cubic Ca₃SbN [Pm-3m] by diffusion Monte Carlo on cohesion (with LDA's fixed nodes, against r²SCAN+rVV10) → correction by diffusion Monte Carlo to the cohesive energy -0.40 eV per atom
tetragonal Be₅As₂Se₂ [P-4m2] by diffusion Monte Carlo on cohesion (with LDA's fixed nodes, against r²SCAN) → correction by diffusion Monte Carlo to the cohesive energy -0.21 eV per atom
HT-K₂LiAlF₆ by diffusion Monte Carlo on cohesion (with LDA's fixed nodes, against r²SCAN) → correction by diffusion Monte Carlo to the cohesive energy 0.02 eV per atom
CaBe2AsP [P3m1] by diffusion Monte Carlo on cohesion (with LDA's fixed nodes, against r²SCAN) → correction by diffusion Monte Carlo to the cohesive energy -0.29 eV per atom
cubic AlSb by diffusion Monte Carlo on cohesion (with LDA's fixed nodes, against r²SCAN) → correction by diffusion Monte Carlo to the cohesive energy -0.04 eV per atom
trigonal LiScTe₂ [P-3m1] by diffusion Monte Carlo on cohesion (with LDA's fixed nodes, against r²SCAN) → correction by diffusion Monte Carlo to the cohesive energy -0.02 eV per atom
tetragonal KMgAs [P4/nmm] by diffusion Monte Carlo on cohesion (with LDA's fixed nodes, against r²SCAN) → correction by diffusion Monte Carlo to the cohesive energy -0.05 eV per atom
β-SbO₂ [C2/c] by diffusion Monte Carlo on cohesion (with LDA's fixed nodes, against r²SCAN+rVV10) → correction by diffusion Monte Carlo to the cohesive energy -0.12 eV per atom
cubic Ca₂Si by diffusion Monte Carlo on cohesion (with LDA's fixed nodes, against r²SCAN+rVV10) → correction by diffusion Monte Carlo to the cohesive energy -0.38 eV per atom
orthorhombic LiCaN [Pnma] by diffusion Monte Carlo on cohesion (with LDA's fixed nodes, against r²SCAN) → correction by diffusion Monte Carlo to the cohesive energy -0.09 eV per atom
tetragonal Be₃P₂ [P4₂/nmc] by diffusion Monte Carlo on cohesion (with LDA's fixed nodes, against r²SCAN) → correction by diffusion Monte Carlo to the cohesive energy -0.32 eV per atom
KClF4 [I4/mcm] by diffusion Monte Carlo on cohesion (with LDA's fixed nodes, against r²SCAN+rVV10) → correction by diffusion Monte Carlo to the cohesive energy -0.28 eV per atom
alpha-MgCl2 [R-3m] by diffusion Monte Carlo on cohesion (with LDA's fixed nodes, against r²SCAN+rVV10) → correction by diffusion Monte Carlo to the cohesive energy -0.13 eV per atom
rhombohedral BaAl₂O(BO₃)₂ [R32] by diffusion Monte Carlo on cohesion (with LDA's fixed nodes, against r²SCAN) → correction by diffusion Monte Carlo to the cohesive energy -0.07 eV per atom
tetragonal Ca₄Sb₂Te [I-42d] by diffusion Monte Carlo on cohesion (with LDA's fixed nodes, against r²SCAN+rVV10) → correction by diffusion Monte Carlo to the cohesive energy -0.37 eV per atom
trigonal CaZrTeO₆ [P321] by diffusion Monte Carlo on cohesion (with LDA's fixed nodes, against r²SCAN) → correction by diffusion Monte Carlo to the cohesive energy -0.18 eV per atom
trigonal Cs₂ZrF₆ [P-3m1] by diffusion Monte Carlo on cohesion (with LDA's fixed nodes, against r²SCAN) → correction by diffusion Monte Carlo to the cohesive energy 0.12 eV per atom
monoclinic Se₂S [C2] by diffusion Monte Carlo on cohesion (with LDA's fixed nodes, against r²SCAN+rVV10) → correction by diffusion Monte Carlo to the cohesive energy -0.27 eV per atom
rhombohedral BeZr₆Br₁₂ [R-3] by diffusion Monte Carlo on cohesion (with LDA's fixed nodes, against r²SCAN+rVV10) → correction by diffusion Monte Carlo to the cohesive energy -0.24 eV per atom
SeO2 [P42/mbc] by diffusion Monte Carlo on cohesion (with LDA's fixed nodes, against r²SCAN+rVV10) → correction by diffusion Monte Carlo to the cohesive energy -0.26 eV per atom
YAlO3 [Pnma] by diffusion Monte Carlo on cohesion (with LDA's fixed nodes, against r²SCAN) → correction by diffusion Monte Carlo to the cohesive energy 0.09 eV per atom
body-centered cubic TeF₆ by diffusion Monte Carlo on cohesion (with LDA's fixed nodes, against r²SCAN) → correction by diffusion Monte Carlo to the cohesive energy -0.24 eV per atom
α-Al₂O₃ [R-3c] by diffusion Monte Carlo on cohesion (with LDA's fixed nodes, against r²SCAN) → correction by diffusion Monte Carlo to the cohesive energy 0.01 eV per atom
orthorhombic K₃Y(BO₃)₂ [Pnnm] by diffusion Monte Carlo on cohesion (with LDA's fixed nodes, against r²SCAN) → correction by diffusion Monte Carlo to the cohesive energy 0.05 eV per atom
cubic BeB₂ [F-43m] by diffusion Monte Carlo on cohesion (with LDA's fixed nodes, against r²SCAN+rVV10) → correction by diffusion Monte Carlo to the cohesive energy -0.42 eV per atom
cubic Na₃Sb by diffusion Monte Carlo on cohesion (with LDA's fixed nodes, against r²SCAN+rVV10) → correction by diffusion Monte Carlo to the cohesive energy -0.06 eV per atom
chalcopyrite MgSiAs2 [I-42d] by diffusion Monte Carlo on cohesion (with LDA's fixed nodes, against r²SCAN) → correction by diffusion Monte Carlo to the cohesive energy -0.01 eV per atom
α-TeO₂ [P4₁2₁2] by diffusion Monte Carlo on cohesion (with LDA's fixed nodes, against r²SCAN+rVV10) → correction by diffusion Monte Carlo to the cohesive energy -0.31 eV per atom
barite-type BaSeO₄ by diffusion Monte Carlo on cohesion (with LDA's fixed nodes, against r²SCAN) → correction by diffusion Monte Carlo to the cohesive energy -0.06 eV per atom
orthorhombic IBr [Cmcm] by diffusion Monte Carlo on cohesion (with LDA's fixed nodes, against r²SCAN+rVV10) → correction by diffusion Monte Carlo to the cohesive energy -0.21 eV per atom
CaBe2P2 [P-3m1] by diffusion Monte Carlo on cohesion (with LDA's fixed nodes, against r²SCAN) → correction by diffusion Monte Carlo to the cohesive energy -0.30 eV per atom
rhombohedral Al₄C₃ by diffusion Monte Carlo on cohesion (with LDA's fixed nodes, against r²SCAN+rVV10) → correction by diffusion Monte Carlo to the cohesive energy -0.16 eV per atom